The (111) surface of LaMgNi4 in F-43m (terminated by half a layer of Ni, with La beneath) was studied in r2SCAN meta-GGA, where its work function equals 2.74 eV. An excess electron self-trapped as a small polaron in Bi12SnO20 in I23 was studied in r2SCAN meta-GGA (remark: no self-trapped carrier was found), where its trapping energy equals 0.00 eV. Within r2SCAN+rVV10 with HSE06 band edges, a missing Ba atom in Ba2SiSe4 in P21/m (site 2e at 0.3 0.25 0.58, in the growth that favours it most) is found to have a formation energy with Fermi level at valence band top (charge +1) of 1.44 eV, a formation energy with Fermi level at valence band top (charge 0) of 1.49 eV, a formation energy with Fermi level at valence band top (charge -1) of 1.99 eV and a formation energy with Fermi level at valence band top (charge -2) of 3.05 eV. A Si–C defect pair (Si_N–C_N) in beta-silicon nitride in P63/m was studied in HSE06 hybrid DFT (remark: shallow levels aren't counted), where its lowest stable charge equals -2 e. Within r2SCAN with HSE06 band edges, Si-site B in anorthite (CAS2) in P-1 (site 2i at 0.4 0.76 0.45) (remark: further charges may be stable) is found to have a zero phonon line (electron capture at charge 0) of 4.61 eV, a relaxation energy (electron capture at charge 0) of 1.64 eV, a mean phonon energy (electron capture at charge 0) of 91 meV, a lower bound on the Huang Rhys factor (electron capture at charge 0) of 18.1, a classical barrier to nonradiative capture (electron capture at charge 0) of 1.34 eV and an emission peak if radiative (electron capture at charge 0) of 2.97 eV. Within RPA+ on r2SCAN's orbitals, S interstitial migration in hexagonal boron nitride (2- charge state) (remark: this method missed its lab check) is found to have a migration barrier (within the (0 0 1) plane) of 0.89 eV. A missing C atom in C11H16Cl3N5Pd in P-1 (site 2i at 0.05 0.22 0.07) was studied in r2SCAN+rVV10 with HSE06 band edges (remark: further charges may be stable), where its transition level above valence band (-1/-2) equals 3.53 eV and its transition level below conduction band (-1/-2) equals 0.33 eV. Within HSE06 hybrid DFT, the (10-1) surface of Ba2Sc2O5 in C2/c (Ba-terminated, with 2 O beneath, from the bulk band edges) is found to have an electron affinity of -0.40 eV. A random substitutional alloy of CuAl0.9Sc0.1O2 in P63/mmc was studied in r2SCAN meta-GGA, where its mixing energy equals 19.4 meV/atom, its interaction parameter equals 0.863 eV per shared site, its density equals 5.08 g/cm³ and its volume above Vegard's law equals 0.1 %. The (114) surface of CuIn3P2S2 in P-4m2 (CuIn3P2S2-terminated, with CuIn3P2S2 beneath) was studied in r2SCAN meta-GGA, where its surface energy equals 0.60 J/m2. A self-trapped hole in DyPtSb in F-43m was studied in r2SCAN meta-GGA (remark: no self-trapped carrier was found), where its trapping energy equals 0.00 eV. The (20-1) surface of β-V4As3 (VAs-terminated, with VAs2 beneath) was studied in r2SCAN meta-GGA, where its work function equals 4.38 eV. Within r2SCAN meta-GGA, the (100) surface of ordered CoGa0.5Al0.5 in P4/mmm (CoAl-terminated, with CoGa beneath) is found to have a work function of 4.93 eV. The (100) surface of Ba3Ta4O12 in Im-3m (ending in Ba3O4 over Ta4O8 and, on the other side, ending in Ta4O8 over Ba3O4) was studied in r2SCAN meta-GGA, where its mean surface energy equals 1.15 J/m² and its mean tensile surface stress averaged over directions equals 2.4 N/m. Te-site N in CsAgHfTe3 in P21/m (site 2e at 0.53 0.25 0.87) was studied in r2SCAN+rVV10 with HSE06 band edges, where its transition level above valence band (0/-1) equals 0.03 eV and its transition level below conduction band (0/-1) equals 0.74 eV. The (100) surface of Cu2CdSiSe2S2 in C2 (ending in half a plane of Cu over SeS) was studied in r2SCAN meta-GGA, where its surface energy equals 0.33 J/m2. Within r2SCAN+rVV10, a neutral missing Sb atom in rock-salt yttrium antimonide in Fm-3m (Sb-rich) is found to have a formation energy of 3.56 eV. A random substitutional alloy of La3Ir0.125Nb0.875O7 in Cmcm was studied in r2SCAN meta-GGA, where its mean sizes of spin moments in atomic spheres (Ir) equals 0.81 μB. Al diffusion via vacancies in WAl5 in P6322 (path: the easiest that leads in all three directions) was studied in r2SCAN on a learned potential's paths, where its migration barrier in all three directions equals 0.85 eV. Within r2SCAN with HSE06 band edges, interstitial Lu in Lu3B5O12 in Pmna is found to have a transition level above valence band (+3/+2) of 4.69 eV, a transition level below conduction band (+3/+2) of 2.48 eV, a transition level above valence band (+2/+1) of 5.34 eV, a transition level below conduction band (+2/+1) of 1.83 eV, a transition level above valence band (+1/0) of 5.79 eV and a transition level below conduction band (+1/0) of 1.38 eV. B-site Be in Al3BC3 in P63cm (site 4b at 1/3 2/3 0.26, in the growth that favours it most) was studied in r2SCAN with HSE06 band edges, where its formation energy with Fermi level in mid gap equals 0.72 eV. As on Si's site next to a vacancy of O in alpha-quartz SiO2 in P3221 was studied in HSE06 hybrid DFT, where its transition level above valence band (0/-1) equals 5.38 eV and its transition level below conduction band (0/-1) equals 2.40 eV. Within HSE06 hybrid DFT, the (0001) surface of MgGeF6 (magnesium hexafluorogermanate) in R-3 (terminated by half a layer of Mg, with 3 F beneath, from the bulk band edges) is found to have an ionization energy of 12.84 eV. Within HSE06 hybrid DFT, a H interstitial in cubic ruthenium ditelluride is found to have a transition level above valence band (+1/0) of 0.74 eV and a transition level below conduction band (+1/0) of 0.00 eV. Within r2SCAN meta-GGA, CuScS2 in P3m1 is found to have an energy above hull of 0.0 meV/atom, a cohesive energy of 4.95 eV/atom and a density of 3.96 g/cm³. Within r2SCAN meta-GGA, the (110) surface of Cu2BS3 in Cc (terminated by half a layer of CuS, with Cu beneath) is found to have a work function of 5.68 eV. The (010) surface of La5Gd3O12 in P1 (GdO3-terminated, with La beneath, from the bulk band edges) was studied in HSE06 hybrid DFT, where its ionization energy equals 5.19 eV. Ga-site Mg in spinel zinc gallate was studied in r2SCAN with HSE06 band edges (remark: further charges may be stable), where its unpaired electrons (charge 0) equals 1 and its unpaired electrons (charge -1) equals 0.00. A missing Se atom in ZnGa2Se4 (zinc gallium selenide) in P-42m was studied in r2SCAN with HSE06 band edges (remark: further charges may be stable), where its transition level above valence band (+2/0) equals 0.87 eV, its transition level below conduction band (+2/0) equals 1.30 eV, its transition level above valence band (0/-2) equals 1.94 eV and its transition level below conduction band (0/-2) equals 0.23 eV. A missing vanadium atom in monoclinic lanthanum vanadate was studied in r2SCAN with HSE06 band edges, where its transition level above valence band (-2/-3) equals 3.05 eV, its transition level below conduction band (-2/-3) equals 2.10 eV, its transition level above valence band (-3/-5) equals 3.44 eV and its transition level below conduction band (-3/-5) equals 1.71 eV. A missing O atom in Rb2MoO2F4 in Ama2 was studied in r2SCAN with HSE06 band edges (remark: further charges may be stable), where its zero phonon line (electron capture at charge +2) equals 3.59 eV, its relaxation energy (electron capture at charge +2) equals 1.38 eV, its mean phonon energy (electron capture at charge +2) equals 61 meV, its lower bound on the Huang Rhys factor (electron capture at charge +2) equals 22.8, its classical barrier to nonradiative capture (electron capture at charge +2) equals 0.88 eV and its emission peak if radiative (electron capture at charge +2) equals 2.21 eV. Ba-site Er in Ba4Ga2O7 in P21/c (site 4e at 0.25 0.21 0.96) was studied in r2SCAN with HSE06 band edges, where its unpaired electrons outside 4f shells (charge +1) equals 0.00, its unpaired electrons outside 4f shells (charge 0) equals 1 and its unpaired electrons outside 4f shells (charge -1) equals 0.00.